Crystal & System & Method & Mean d_C-Ru at the adsorbate-surface interface [Å] & Average total Bader charge of the largest chemisorbed fragment of a molecule [e] & Δμz of the cell relative to the uninhibited surface, with z along the outward normal and positive meaning positive end outward [e Å] \\
\hline
Ru (0001), bare & full inhibitor layer of 1,3-dimethylimidazol-2-ylidene (bound by IMe → C5H7N2* + ½ H2), lateral cell area 1.57 nm², 3.8 molecules per square nanometre & r²SCAN+rVV10 & 2.13 & -0.36 & 2.73 \\